Computed values

| formula | theory | incremental adsorption energy per atom for the last O atoms [eV] | mean adsorption energy of oxygen [eV] |
|---|---|---|---|
| O on Mo(110) exposed to 81 L O2 at 450 K | r²SCAN (VASP) | -3.79 | -4.14 |
| oxygen on Ru(0001), after 3 L of O2 at 300 K | BEEF-vdW (VASP) | -2.12 | -2.41 |
| O on Ta(110) exposed to 30 L O2 at 400 K | BEEF-vdW (VASP) | -3.61 | -4.33 |
| surface oxygen on a monolayer Rh film on Pt(111) after 10 × 10⁻⁶ Torr·s of O2 at 450 K | the mean of r²SCAN and BEEF-vdW | -1.99 | -2.26 |